DFT results

compound & symmetry & system & method & remark & total reaction energy per atom removed [eV] \\
\hline
bulk ZrF4 & C2/c & etch reaction ZrF4(s) + 3 CH3COOH(g) → ZrF(CH3COO)3(g) + 3 HF(g) & ωB97M-V//r2SCAN+rVV10 & only r2SCAN+rVV10 has a lab check's verdict & 2.79 \\